DFT results

SbVAs₂I₂ in P6̄m2, #187
functional: LAK
density of states within about 0.2 eV of the Fermi energy: 0.507 states/eV per atom
spin polarization ratio near the Fermi energy: 34.58 %
largest local spin magnetic moment μ_spin: 1.208 μB